Q: What does ωB97M-V//r2SCAN+rVV10 give for H2 adsorbed on β-Si3N4(0001) with 6.0 OH and 6.0 NH per nm², carrying the product of Ru(chd)(CO)3 → Ru(chd)(CO)2* + CO (1.50 nm² cell) (remark: not checked against measurements; the reference surface relaxed to a lower form; the slab has a lower form)?
A: The molecular adsorption energy (negative if bound) is -0.09 eV.

Q: What does r2SCAN+rVV10 give for the reaction [C6H5N]H* + AlEt3 → [C6H5N]AlEt2* + C2H6 (AlEt3 = triethylaluminium) at a full inhibitor layer of aniline (bound by aniline → C6H6N* + ½ H2; 5.4 per nm²) on bare copper(111) (1.48 nm² cell) (remark: not checked against measurements; a lower path may exist; from a constrained structure, not a true saddle)?
A: The transition-state energy (relative to the separated reactants) is 4.47 eV and the activation barrier (from the adsorbed state) is 5.02 eV.

Q: What does transition-state theory on r2SCAN+rVV10 give for the reaction O-[C3H9Si]* + Mn(iPr-amd)2 → O-Mn(iPr-amd)* + [C3H9Si]iPr-amd (Mn(iPr-amd)2 = bis(N,N'-diisopropylacetamidinato)manganese) at a full inhibitor layer of (dimethylamino)trimethylsilane (bound by SiMe3(NMe2) + H* → SiC3H9* + C2H7N; 2.8 per nm²), less one molecule per cell, on amorphous SiO2 with 4.1 OH per nm² (1.45 nm² cell, gas at 10 Pa) (remark: not checked against measurements; a higher saddle may lie on the way; an unconfirmed saddle; crowded by its periodic images; one patch of a glass that a learned potential made; the slab has a lower form; with estimated vibrations)?
A: The log10 of the net rate per site in s⁻¹, ignoring competing reactions (150 °C) is -31.2, the log10 of the net rate per site in s⁻¹, ignoring competing reactions (250 °C) is -26.4 and the log10 of the net rate per site in s⁻¹, ignoring competing reactions (350 °C) is -23.1.

Task: estimate the transition-state theory on optB88-vdW//r2SCAN+rVV10 result for HfCl4 adsorbed on a full inhibitor layer of aniline (bound by aniline → C6H6N* + H*; 1.7 per nm²), less one molecule per cell, on bare amorphous HfO2 (1.19 nm² cell) (remark: not checked against measurements; one patch of a glass that a learned potential made; the reference layer relaxed to a lower form; with estimated vibrations).
Answer: Arrhenius activation energy of molecular desorption (250 °C) 2.70 eV, log10 of the rate constant of molecular desorption in s⁻¹ (150 °C) -15.1, log10 of the rate constant of molecular desorption in s⁻¹ (250 °C) -8.9 and log10 of the rate constant of molecular desorption in s⁻¹ (350 °C) -4.7

Q: What does transition-state theory on r2SCAN+rVV10 give for the reaction F* + MoO2Cl2 → MoO2FCl2* (bound by one of its O in the place of that F) on fluorine-terminated TiN(111) with fluorine on every site that the next nitrogen layer would occupy (0.93 nm² cell, gas at 10 Pa) (remark: this method missed its lab check on sticking probabilities; a higher saddle may lie on the way; other bonds change too; the saddle may be that of another motion)?
A: The log10 of the reverse rate constant in s⁻¹ (250 °C) is 4.5.

Task: estimate the optB88-vdW//r2SCAN+rVV10 result for the reaction HfCp2Me2 → C12H15Hf* + H* (by C-H scission; HfCp2Me2 = bis(cyclopentadienyl)dimethylhafnium) at a full inhibitor layer of butanethiol (bound by BuSH → C4H9S* + ½ H2; 5.7 per nm²) on bare ruthenium(0001) (1.57 nm² cell) (remark: not checked against measurements; from a constrained structure, not a true saddle; the inhibitors move aside, over an unknown barrier).
Answer: transition-state energy (relative to the separated reactants) 5.00 eV, activation barrier (from the adsorbed state) 5.73 eV and shift of the transition-state energy by the inhibitor (inhibited less uninhibited surface, each at its best site) 5.96 eV

Task: estimate the r2SCAN+rVV10 result for the reaction WF6 → WF5* + F* at a full inhibitor layer of bis(dimethylamino)dimethylsilane (bound by SiMe2(NMe2)2 → SiC4H12N* + C2H6N*; 1.3 per nm²) on bare W(110) (1.48 nm² cell) (remark: not checked against measurements; other bonds change too; the inhibitors move aside, over an unknown barrier).
Answer: reaction energy (from the separated reactants to the adsorbed products) -3.75 eV

Task: estimate the transition-state theory on rev-vdW-DF2//r2SCAN+rVV10 result for the reaction O-[C4H12NSi]* + MoO2(acac)2 → O-MoO(acac)2(O[C4H12NSi])* (MoO2(acac)2 = bis(acetylacetonato)dioxomolybdenum) at a full inhibitor layer of bis(dimethylamino)dimethylsilane (bound by SiMe2(NMe2)2 + H* → SiC4H12N* + C2H7N; 1.8 per nm²) on amorphous Al<sub>2</sub>O<sub>3</sub> surface with an OH density of 7.2 nm⁻² (1.11 nm² cell, gas at 10 Pa) (remark: not checked against measurements; crowded by its periodic images; one patch of a glass that a learned potential made; the slab has a lower form; with estimated vibrations).
Answer: log10 of the net rate per site in s⁻¹, ignoring competing reactions (150 °C) -28.3, log10 of the net rate per site in s⁻¹, ignoring competing reactions (250 °C) -23.8 and log10 of the net rate per site in s⁻¹, ignoring competing reactions (350 °C) -20.7